compound & system & theory & remark & result \\
\hline
reaction RuO(dmbd)* → RuO* + dmbd* on Ru(10-11) & dmbd: 2,3-dimethylbutadiene & optB88-vdW//rev-vdW-DF2 & the same calculation in rev-vdW-DF2 missed its lab check; the barrier may be far too high, as the path may not begin at the reactant's lowest pose; an earlier saddle may be higher; only an estimate, as no saddle converged & forward activation barrier from the adsorbed reactant 1.36 eV \\
the reaction NbH3(cyclo[CCHCHCHCH])(Cp)* → NbH3(Cp)* + cyclo[CCHCHCHCH]* on Si-terminated NbSi2(10-12) & - & optB88-vdW//rev-vdW-DF2 & the same calculation in rev-vdW-DF2 missed its lab check & forward activation barrier from the adsorbed reactant 1.13 eV \\
SiF3_ads → SiF2_ads + F_ads on silicon-terminated tetragonal WSi2(112) & - & rev-vdW-DF2 & this method missed its lab check; the saddle has no imaginary mode on a rigid slab & forward activation barrier from the adsorbed reactant 0.39 eV \\
splitting of surface-bound SiH2Br into surface-bound SiH2 and one bromine adatom on the molybdenum/silicon-terminated (110) face of tetragonal MoSi2 & - & r2SCAN+rVV10//rev-vdW-DF2 & the same calculation in rev-vdW-DF2 missed its lab check & forward activation barrier from the adsorbed reactant 0.15 eV \\
surface reaction MoH(CO)2_ads → MoH(CO)_ads + CO_ads over Mo(110) & - & rev-vdW-DF2 & this method missed its lab check & forward activation barrier from the adsorbed reactant 0.49 eV \\
CH3 ligand loss (Al(Me-amd)(CH3)* → Al(Me-amd)* + CH3*) on NiAl(110) with mixed Al/Ni termination & Me-amd: N,N'-dimethylacetamidinate & RPBE//rev-vdW-DF2 & - & forward activation barrier from the adsorbed reactant 0.68 eV \\
N atom transfer from adsorbed CCN to the Al-terminated θ-CuAl2(001) surface, leaving C2* & - & RPBE//rev-vdW-DF2 & - & forward activation barrier from the adsorbed reactant 2.06 eV \\
reaction Ti(CH3CH(CH3)O)(CH3C(CH3)O)* → Ti(CH3CH(CH3)O)* + CH3C(CH3)O* on Si/Ti-terminated C54-TiSi2(131) (axes a < b < c) & - & RPBE//rev-vdW-DF2 & the saddle has no imaginary mode on a rigid slab; the barrier may be too low, as DFT didn't follow the whole path & forward activation barrier from the adsorbed reactant 1.78 eV \\
cyclo[C(CH2CH3)(O)CHCHCHCH]* + * → cyclo[C(CH2CH3)(O)CHCCHCH]* + H* over Ir(211) & - & rev-vdW-DF2 & this method missed its lab check & forward activation barrier from the adsorbed reactant 0.98 eV \\
loss of one H atom from adsorbed BH2Cl to the Cu(111) surface, leaving BHCl* and H* & - & optB88-vdW//rev-vdW-DF2 & the same calculation in rev-vdW-DF2 missed its lab check & forward activation barrier from the adsorbed reactant 0.60 eV; ETS − E(gas-phase reactant) -0.31 eV \\
AlH(CH3)F* → AlHF* + CH3* on Al/Ir-terminated IrAl(110) & - & rev-vdW-DF2 & this method missed its lab check; a bond is so stretched that an adsorbate may be little more than its pieces & forward activation barrier from the adsorbed reactant 0.95 eV \\
Al(N(CH3)2)(Me-amd)* → Al(Me-amd)* + N(CH3)2* on the Al/Co-terminated CoAl(110) surface & Me-amd: N,N'-dimethylacetamidinate & rev-vdW-DF2 & this method missed its lab check & forward activation barrier from the adsorbed reactant 0.71 eV \\
reaction Ti(N(CH3)2)4* → Ti(CH3NCH2)(N(CH3)2)3* + H* on Al-terminated Al3Ti(110) & - & RPBE//rev-vdW-DF2 & the barrier may be too low, as DFT didn't follow the whole path; the reactant is unbound in this method, so this means little & forward activation barrier from the adsorbed reactant 1.23 eV \\
SiClOC(CH3)(CHC(CH3)(O))(a) fragmentation to acac(a) + SiCl(a) on (111)-oriented NiSi2 with a terminating layer of Si & acac: acetylacetonate & RPBE//rev-vdW-DF2 & - & forward activation barrier from the adsorbed reactant 1.00 eV \\
loss of one H atom from adsorbed CH3N(CH2)CH2CN(CH3)CH3 to the Co(0001) surface, leaving CH3N(CH)CH2CN(CH3)CH3* and H* & - & rev-vdW-DF2 & this method missed its lab check & forward activation barrier from the adsorbed reactant 0.32 eV \\
splitting of cyclo[C(CHCH2)CHCHCHCH] into cyclo[C(CHCH2)CCHCHCH] and atomic hydrogen on silicon-terminated IrSi(011) (all species adsorbed, axes b < a < c) & - & r2SCAN+rVV10//rev-vdW-DF2 & the same calculation in rev-vdW-DF2 missed its lab check & forward activation barrier from the adsorbed reactant 1.31 eV \\
reaction CoCp(CO)* → Co(Cp)* + CO* on Si-terminated CoSi2(111) & - & optB88-vdW//rev-vdW-DF2 & the same calculation in rev-vdW-DF2 missed its lab check & forward activation barrier from the adsorbed reactant 0.50 eV \\
surface reaction Si(CH3)2(OH)_ads → Si(CH3)(OH)_ads + CH3_ads over W(110) & - & rev-vdW-DF2 & this method missed its lab check & forward activation barrier from the adsorbed reactant 0.56 eV \\
the reaction CCHCHC* → CCHCC* + H* on Rh(211) & - & optB88-vdW//rev-vdW-DF2 & the same calculation in rev-vdW-DF2 missed its lab check & forward activation barrier from the adsorbed reactant 1.30 eV \\
the reaction SiIN(C(CH3)(NCH(CH3)2))(CH(CH3)2)* → SiN(C(CH3)(NCH(CH3)2))(CH(CH3)2)* + I* on Co/Si-terminated CoSi(100) & - & RPBE//rev-vdW-DF2 & the top lies below the separated reactants or products & forward activation barrier from the adsorbed reactant -0.01 eV \\
the reaction SiH4* → SiH3* + H* on Si-terminated MnP-type RhSi(011) (axes b < a < c) & - & RPBE//rev-vdW-DF2 & the reactant is unbound in this method, so this means little & forward activation barrier from the adsorbed reactant 0.05 eV \\
Al(CH3)2ClF* → Al(CH3)2F* + Cl* on the Al-terminated Al3Ta(110) surface & - & r2SCAN+rVV10//rev-vdW-DF2 & the same calculation in rev-vdW-DF2 missed its lab check & forward activation barrier from the adsorbed reactant 0.74 eV \\
the reaction SiHCl2* → SiCl2* + H* on Si-terminated TaSi2(10-12) & - & optB88-vdW//rev-vdW-DF2 & the same calculation in rev-vdW-DF2 missed its lab check & forward activation barrier from the adsorbed reactant 0.22 eV \\
SiH3N(CH3)2* → SiH2N(CH3)2* + H* step on the Si-terminated PtSi(011) slab (axes b < a < c) & - & r2SCAN+rVV10//rev-vdW-DF2 & the same calculation in rev-vdW-DF2 missed its lab check; DFT didn't follow the whole path & forward activation barrier from the adsorbed reactant 0.34 eV; ETS − E(gas-phase reactant) -1.29 eV \\